La2Sn2O7 (space group Fd-3m), Sr atom occupying a La lattice site (Sr_La), substituted fraction x = 1/8
functional: DFT-r2SCAN
remark: doubtful: the moment doesn't fit the electron count, so bands are partly filled on this k-mesh
net spin moment of the cell: 0.688 μB
largest spin moment on one atom: 0.077 μB

Fe3Pt2Ni (space group C2/m)
functional: DFT-PBEsol
volume: 12.7 Å³ per atom